First-principles data

tetragonal BaSrCaFeO6 (P4/nmm) by r2SCAN+rVV10 (remark: doubtful: it includes the strain energy of another functional's geometry) -> ΔEf -2.45 eV/atom
rhombohedral RuCoNi2Si8 (R-3m) by BEEF-vdW (remark: doubtful: it includes the strain energy of another functional's geometry) -> ΔEf -0.31 eV/atom
triclinic ordered TaGaOBr0.5Cl3.5 (P1) by r2SCAN+rVV10 -> ΔEf -1.69 eV/atom
trigonal Sn5SiGe6 (P3m1) by PET-OMAD-S (machine-learned potential) -> ΔEf 0.06 eV/atom
Mg2Lu3In (Cmmm) by MS0 (remark: doubtful: it includes the strain energy of another functional's geometry) -> ΔEf -0.23 eV/atom
trigonal Ca2CN2H2 (P-3m1) by PET-OMat-S (machine-learned potential) -> ΔEf -0.79 eV/atom
SnPtS4 (P-4m2) by PET-OMat-S (machine-learned potential) -> ΔEf -0.40 eV/atom
tetragonal Ca2Ni4AgSb3 (P-4m2) by DFT-HSE06 -> ΔEf -0.50 eV/atom
orthorhombic ordered Sc0.2Al0.8N (Immm) by MACE-MPA-0 (machine-learned potential) -> ΔEf -1.32 eV/atom
hexagonal Zr4CdC2As (P-6m2) by r2SCAN+rVV10 (remark: doubtful: it includes the strain energy of another functional's geometry) -> ΔEf -0.91 eV/atom
L10 CoNi, P4/mmm starting geometry by PET-OMat-S (machine-learned potential) -> ΔEf 0.00 eV/atom
tetragonal ordered Cd0.5Hg0.5BeSe2 (I-42m) by DFT-r2SCAN -> ΔEf -0.64 eV/atom
hexagonal GaBN2 (P-6m2) by rev-vdW-DF2 -> ΔEf 0.08 eV/atom
rhombohedral V2Mn3CoPb2 (R3m) by DFT-r2SCAN -> ΔEf 0.50 eV/atom
YAgAl (Imm2) by DFT-PBEsol -> ΔEf -0.47 eV/atom
monoclinic La4CuO7 (C2/m) by MACE-MPA-0 (machine-learned potential) -> ΔEf -3.14 eV/atom
orthorhombic TaSe5 (Cmcm) by optB88-vdW (remark: doubtful: it includes the strain energy of another functional's geometry) -> ΔEf -0.37 eV/atom
tetragonal PbB2Se4 (I422) by DFT-HSE06 -> ΔEf -0.30 eV/atom
orthorhombic MgIn2GaSn2 (Ibam) by DFT-HSE06 (remark: doubtful: it includes the strain energy of another functional's geometry) -> ΔEf 0.00 eV/atom
W6PtAl (Pm-3) by DFT-PBEsol -> ΔEf -0.07 eV/atom
HgAsP (C2) by DFT-PBEsol -> ΔEf 0.09 eV/atom
tetragonal Cs2FeF5 (P4/mmm) by DFT-PBEsol -> ΔEf -2.54 eV/atom
K2Au (P6/mmm) by DFT-HSE06 -> ΔEf 0.02 eV/atom
tetragonal Ti4NbMo5 (P4/mmm) by PET-OMat-S (machine-learned potential) -> ΔEf -0.04 eV/atom